Calculations on K3RhO4 (space group I-42m) with r²SCAN yield a density of 3.22 g/cm³ and a cohesive energy of 3.60 eV/atom.